{"compound": "PbGeSSe", "space_group": "Pmn21", "system": "+1.5% shear strain between [001] and [100]", "method": "DFT-PBEsol", "mean electron mass [m_e]": 0.16}
{"compound": "LiO", "space_group": "P-62m, No. 189", "method": "DFT-PBE", "mean electron mass [m_e]": 0.80}
{"compound": "ordered Mg0.125Zn0.875O", "space_group": "P3m1, No. 156", "method": "DFT-PBEsol", "mean electron mass [m_e]": 0.16}
{"compound": "ordered PbHf0.5Zr0.5O3", "space_group": "R3m, No. 160", "system": "+2.4% biaxial strain in the (11-20) plane", "method": "vdW-DF-cx", "mean electron mass [m_e]": 0.39}
{"compound": "ceria (CeO2)", "system": "+1% biaxial strain in the (111) plane", "method": "MS2", "remark": "doubtful", "mean electron mass [m_e]": 3.35}
{"compound": "CdZn7Te8", "space_group": "R3m", "system": "+2% biaxial strain in the (0001) plane", "method": "DFT-r2SCAN", "mean electron mass [m_e]": 0.10}
{"compound": "AgCsO", "space_group": "I4/mmm, No. 139", "method": "DFT (LDA)", "mean electron mass [m_e]": 0.39}
{"compound": "SbSI", "space_group": "Pnma, No. 62", "system": "+1.5% uniaxial strain along [001]", "method": "DFT (LDA)", "mean electron mass [m_e]": 0.31}